When AgAlS2 [P3m1] is calculated with GW (G0W0@PBE), the calculated band gap is 2.82 eV. When AgAlS2 (chalcopyrite, I-42d) is measured, the band gap is 3.13 eV. When TiSiO4 [Cmmm] is calculated with PBEsol, the calculated band gap is 1.08 eV. When a sheet of MoSe2 (on the lattice of MoS2) is calculated with HSE06, the calculated band gap is 1.94 eV. We ran HSE06@PBE on TlAlZr2O6 [Amm2] (at the lattice parameters of TlGaZr2O6) and found that its calculated band gap is 3.60 eV. When ordered Ge0.5Si0.5O2 [R-3m] is calculated with PBE, the calculated band gap is 3.66 eV. We ran PBEsol on Au3InSn [P2/m] and found that its calculated band gap is 0.00 eV. We ran PBE on Co6TaGeSi [P-6] (treated as non-magnetic) and found that its calculated band gap is 0.00 eV. When KCl (at p = 8 GPa) is calculated with HSE06, the calculated band gap is 7.44 eV. Measurements on KCl (Fm-3m) at ambient pressure find a band gap of 8.7 eV.